## monoclinic ZrO2, niobium atom occupying a zirconium lattice site paired with a carbon atom occupying an oxygen lattice site (Nb(Zr)–C(O)), O site (3 × Zr, 2.05–2.16 Å), q = +3
DFT (r2SCAN) results
remark: such values missed their lab check
initial-state ΔEB(O 1s) w.r.t. perfect crystal (one atom at r = 3.3 Å from defect center, higher-valued of 2 site types at this r): 0.87 eV
initial-state O 1s core-level binding-energy shift relative to the perfect crystal (single atom 3.4 Å from the defect center, lower value of the 2 inequivalent sites at that distance): 0.48 eV
initial-state ΔEB(O 1s) w.r.t. perfect crystal (one atom at r = 3.4 Å from defect center, higher-valued of 2 site types at this r): 0.59 eV
initial-state shift in O 1s core-electron binding energy (ΔCEBE) from its perfect-crystal value, for a single atom 3.5 Å from the defect center: 0.50 eV

## ordered Hf0.5Zr0.5O2 in Pc, tantalum atom occupying a hafnium lattice site paired with a fluorine atom occupying an oxygen lattice site (Ta(Hf)–F(O)), -2 charge state, polar o-phase, Hf and Zr ordered on alternate (001) planes, O site with O–Hf = 2.13–2.25 Å (×2) and O–Zr = 2.13–2.26 Å (×2)
DFT (r2SCAN) results
remark: such values missed their lab check
initial-state O 1s core-level binding-energy shift relative to the perfect crystal (single atom 1.8 Å from the defect center, lower value of the 2 inequivalent sites at that distance): -0.24 eV
initial-state ΔEB(O 1s) w.r.t. perfect crystal (one atom at r = 1.8 Å from defect center, higher-valued of 2 site types at this r): 0.12 eV
initial-state shift in O 1s core-electron binding energy (ΔCEBE) from its perfect-crystal value, for a single atom 2.5 Å from the defect center: -0.61 eV
initial-state shift in O 1s core-electron binding energy (ΔCEBE) from its perfect-crystal value, for a single atom 2.6 Å from the defect center: -0.28 eV
initial-state shift in O 1s core-electron binding energy (ΔCEBE) from its perfect-crystal value, for a single atom 2.7 Å from the defect center: -0.19 eV
initial-state O 1s core-level binding-energy shift relative to the perfect crystal (single atom 3.2 Å from the defect center, lower value of the 2 inequivalent sites at that distance): -0.28 eV

## β-Ga2O3, gallium self-interstitial paired with an indium atom occupying a gallium lattice site (Ga(i)–In(Ga)), q = +3, 4-fold and 6-fold coordinated Ga sites, host Ga–O bond lengths 1.84–1.87 Å and 1.94–2.07 Å, respectively
DFT (r2SCAN) results
remark: such values missed their lab check
initial-state shift in O 1s core-electron binding energy (ΔCEBE) from its perfect-crystal value, for a single atom 1.2 Å from the defect center: 1.76 eV
initial-state shift in O 1s core-electron binding energy (ΔCEBE) from its perfect-crystal value, for a single atom 2.1 Å from the defect center: 2.07 eV
initial-state shift in O 1s core-electron binding energy (ΔCEBE) from its perfect-crystal value, for a single atom 2.3 Å from the defect center: 0.83 eV
initial-state O 1s core-level binding-energy shift relative to the perfect crystal (single atom 2.4 Å from the defect center, lower value of the 2 inequivalent sites at that distance): 0.95 eV
initial-state ΔEB(O 1s) w.r.t. perfect crystal (one atom at r = 2.4 Å from defect center, higher-valued of 2 site types at this r): 1.28 eV
initial-state O 1s core-level binding-energy shift relative to the perfect crystal (single atom 3.0 Å from the defect center, lower value of the 2 inequivalent sites at that distance): 1.50 eV

## monoclinic HfO2, hafnium vacancy paired with a niobium atom occupying a hafnium lattice site (V(Hf)–Nb(Hf)), net charge -3 e
DFT (r2SCAN) results
remark: such values missed their lab check
initial-state shift in O 1s core-electron binding energy (ΔCEBE) from its perfect-crystal value, for a single atom 3.2 Å from the defect center: -1.21 eV
initial-state shift in O 1s core-electron binding energy (ΔCEBE) from its perfect-crystal value, for a single atom 3.3 Å from the defect center: -0.73 eV
initial-state O 1s core-level binding-energy shift relative to the perfect crystal (single atom 3.5 Å from the defect center, lower value of the 2 inequivalent sites at that distance): -1.31 eV
initial-state ΔEB(O 1s) w.r.t. perfect crystal (one atom at r = 3.5 Å from defect center, higher-valued of 2 site types at this r): -0.61 eV
initial-state shift in O 1s core-electron binding energy (ΔCEBE) from its perfect-crystal value, for a single atom 3.9 Å from the defect center: -0.51 eV
initial-state shift in O 1s core-electron binding energy (ΔCEBE) from its perfect-crystal value, for a single atom 4.0 Å from the defect center: -1.29 eV

## hexagonal La2O3 in P-3m1, hydrogen interstitial paired with an oxygen vacancy (H(i)–V(O)), net charge +1, on the oxygen lattice site with 6 O–La bonds of 2.73 Å
DFT (r2SCAN) results
remark: such values missed their lab check; the H fills the vacancy
ΔEB(O 1s) relative to the perfect crystal (initial state, mean of 6 atoms 3.1 Å from the defect centre): 0.17 eV
ΔEB(O 1s) relative to the perfect crystal (initial state, mean of 3 atoms 3.9 Å from the defect centre): 0.12 eV
ΔEB(O 1s) relative to the perfect crystal (initial state, mean of 6 atoms 5.1 Å from the defect centre): 0.18 eV

## α-Al2O3 in R-3c, La on Al's site next to interstitial O, charge -2
DFT (r2SCAN) results
remark: such values missed their lab check
initial-state shift in O 1s core-electron binding energy (ΔCEBE) from its perfect-crystal value, for a single atom 1.2 Å from the defect center: -0.73 eV
initial-state O 1s core-level binding-energy shift relative to the perfect crystal (single atom 1.6 Å from the defect center, lower value of the 2 inequivalent sites at that distance): -2.19 eV
initial-state ΔEB(O 1s) w.r.t. perfect crystal (one atom at r = 1.6 Å from defect center, higher-valued of 2 site types at this r): -2.04 eV
initial-state shift in O 1s core-electron binding energy (ΔCEBE) from its perfect-crystal value, for a single atom 2.7 Å from the defect center: -1.02 eV
initial-state shift in O 1s core-electron binding energy (ΔCEBE) from its perfect-crystal value, for a single atom 3.1 Å from the defect center: -1.07 eV
initial-state shift in O 1s core-electron binding energy (ΔCEBE) from its perfect-crystal value, for a single atom 3.5 Å from the defect center: -1.62 eV